[r2SCAN] CaMo3Se4 (P-1): shear elastic modulus = 29 GPa, Young modulus = 72 GPa
[r2SCAN] CuLu2LiSe4 (P21/c, no. 14): shear elastic modulus = 29 GPa, Young modulus = 75 GPa
[r2SCAN+rVV10] LaLi5NaSb3 (R3m, no. 160): shear elastic modulus = 31 GPa, Young modulus = 74 GPa
[r2SCAN+U] MnGeO4 (Cmmm, no. 65): shear elastic modulus = 139 GPa, Young modulus = 352 GPa
[r2SCAN] Ta2SrSb2O9 (R32, no. 155): shear elastic modulus = 27 GPa, Young modulus = 62 GPa
[r2SCAN+rVV10] Th2RbSb3 (P-3m1, no. 164): shear elastic modulus = 22 GPa, Young modulus = 56 GPa
[r2SCAN+rVV10] BeLaB5 (P4mm, no. 99): shear elastic modulus = 98 GPa, Young modulus = 242 GPa
[r2SCAN] chalcopyrite AgAlS2 (I-42d): shear elastic modulus = 21 GPa, Young modulus = 56 GPa
[r2SCAN+rVV10] InLa2H2 (I4/mmm, no. 139): shear elastic modulus = 26 GPa, Young modulus = 67 GPa
[r2SCAN] IrCo (P-3m1, no. 164): shear elastic modulus = 130 GPa, Young modulus = 339 GPa
[r2SCAN] Mn10B4AsP (I422, no. 97): shear elastic modulus = 126 GPa, Young modulus = 300 GPa
[r2SCAN] α-Ga5Fe6: shear elastic modulus = 67 GPa, Young modulus = 172 GPa